Calculated properties

ωB97X-D3(BJ) gives the gas-phase ligand exchange ScCp2Cl + GeH4 → ScHCp2 + GeH3Cl a d(Sc-Cl) for the reacting bond of reactant 1 of 2.37 Å, a Mayer bond order (MBO) of the reactive Sc–Cl bond in the first reactant of 1.00, a Hirshfeld atomic charge on scandium in reactant 1 of 0.44 e, a length of the reacting Ge–H bond in the second reactant of 1.53 Å, a Mayer bond index for the Ge-H bond that reacts in the second reactant of 0.96 and a Hirshfeld partial charge on the Ge atom of the second reactant of 0.24 e.